The reaction MoCl5 → MoCl4* + Cl* at a full inhibitor layer of methanesulfonic acid (bound by MeSO3H → CH3SO3* + ½ H2; 6.1 per nm²) on bare W(110) (1.48 nm² cell) was studied in rev-vdW-DF2//r2SCAN+rVV10 (remark: not checked against measurements; from a constrained structure, not a true saddle), where its ΔE‡ relative to the separated reactants equals 2.97 eV and its increase in TS energy caused by the inhibitor, relative to the uninhibited surface, each at its best site equals 9.11 eV.

Within hybrid DFT (HSE06), a single Si vacancy in the near-interface region of HfO$_2$ on (001)-oriented Si (8.5 Å into the Si from interface 1, the upper (001) face of Si against HfO2, at a site bonded to 4 Si) (remark: one site in one model) is found to have a net spin moment, q = 0 of 0.00 μB and a smallest Si-Si interatomic distance across the vacant site (charge state 0) of 2.98 angstrom.

the second transition state in the aqueous cleavage of the Ge-Ge bond of Ge(OH)3-GeH3 (a cluster model of germanium) by HF (3 further explicit waters, etchant at 1 mol/L, associative path; at this point: Ge-Ge breaks) was studied in ωB97M-V/SMD//B3LYP-D4, where its Wiberg bond order between the central Ge and the leaving Ge equals 0.09, its IAO partial charge of the central Ge equals 1.83 e and its IAO partial charge of the leaving germanium atom equals -0.35 e.

Within RPBE//rev-vdW-DF2, the reaction SiO* → O* + Si* on Si-terminated C54-TiSi2(111) (remark: not checked against measurements; the surface itself rearranges) is found to have a reaction energy E$_{rxn}$, non-interacting separate adsorbates of -0.14 eV.

Within HSE06 on r2SCAN+rVV10 geometries, HfO$_2$ in the tetragonal P42/nmc structure with Ca replacing 3.12% of the cations, charge-balanced by vacancies on 1.56% of the O sites (clamped to the polar phase's (111) plane at -3% biaxial strain, in its own lowest orientation, one quasi-random Hf31CaO63 cell) (remark: the same calculation in r2SCAN+rVV10 missed its lab check; the tetragonal cell is distorted, and is tetragonal only on average) is found to have a relative energy with respect to the ferroelectric Pca2_1 film of -53.5 meV per formula unit.

Within HSE06 on r2SCAN geometries, an O atom (bonded to 3 Ga; 2.40 Å from the defect) at an O vacancy holding one H (charge +1; as H on metal; the missing O was bonded to 2 In and 1 Ga; nearest metals Ga at 1.8 Å, In at 2.1 Å, In at 2.2 Å, Ga at 3.1 Å and Ga at 3.2 Å) in a-InGaZnO (In:Ga:Zn = 1:3:2) (remark: such values missed their lab check; a learned potential made the glass) is found to have a nuclear quadrupole coupling constant C_Q of ¹⁷O of 4.29 MHz.

Within binary-encounter-Bethe (BEB) theory on Hartree-Fock orbitals with an ωB97M-V threshold, gaseous B(OMe) (name: methoxoboron) (remark: not checked against measurements) is found to have an ionization rate constant K$_{iz}$ for Maxwellian electrons at T$_e$ = 2 eV of 2.1e-16 m³/s, an ionization rate constant K$_{iz}$ for Maxwellian electrons at T$_e$ = 3 eV of 1.4e-15 m³/s, an ionization rate constant K$_{iz}$ for Maxwellian electrons at T$_e$ = 5 eV of 8.2e-15 m³/s and an ionization rate constant K$_{iz}$ for Maxwellian electrons at T$_e$ = 10 eV of 4e-14 m³/s.

Within hybrid DFT (HSE06), the carbon-fluorine pair ($\mathrm{C_{Si}}$–$\mathrm{F_{i}}$) in elemental silicon (charge 0, spin 1/2, about Cs symmetry, nucleus: Si with 4 Si at 2.33 to 2.39 Å, 2.39 Å from the atom with the most spin, mean of 2 alike) (remark: this charge is never the stable one; probably depends on the cell's size; the isotropic part lacks core polarization) is found to have an A$_{iso}$(²⁹Si) of -53.5 MHz and an anisotropic ²⁹Si hyperfine constant b (A∥ = a + 2b) of -2.55 MHz.